intermetallic Pt5Ga2 (space group C2/m) by PBE → net magnetization 0.00 μB/atom